Calculated properties

Sr4Ru3O12 (Pmn21)
functional: r²SCAN
magnetic polarization J: 0.11 T
degree of spin polarisation at the Fermi energy: 66 %

tetragonal HfPd5Ag2 (I4/mmm)
functional: r²SCAN
average volume per atom: 15.9 Å³/atom